{"compound": "CuInSe2", "space_group": "Amm2", "method": "PBE", "ΔH_f [eV per atom]": -0.39, "experiment": "CuInSe2 (I-42d): formation enthalpy -200 kJ/mol"}
{"compound": "Nb2O5", "space_group": "I4/mmm", "method": "LDA", "ΔH_f [eV per atom]": -2.87, "experiment": "Nb2O5 (phase not stated): formation enthalpy -1940 kJ/mol (298 K)"}
{"compound": "SnAl7", "space_group": "P4/mmm", "method": "PET-OMAD-S (machine-learned potential)", "ΔH_f [eV per atom]": 0.07}
{"compound": "SnSi3C2Ge2", "space_group": "Pm", "method": "vdW-DF-cx", "remark": "doubtful: it includes the strain energy of another functional's geometry", "ΔH_f [eV per atom]": 0.16}
{"compound": "Zr4GeAlC2", "space_group": "P-6m2", "method": "PBE", "ΔH_f [eV per atom]": -0.79}
{"compound": "AlBN2", "space_group": "Pmmn", "method": "SevenNet-0 (machine-learned potential)", "remark": "doubtful: it includes the strain energy of another functional's geometry", "ΔH_f [eV per atom]": -0.91}
{"compound": "TiCSi2O8", "space_group": "C2", "method": "r²SCAN", "ΔH_f [eV per atom]": -2.47}
{"compound": "NaAsNF", "space_group": "R3m", "method": "LDA", "remark": "doubtful: it includes the strain energy of another functional's geometry", "ΔH_f [eV per atom]": -1.11}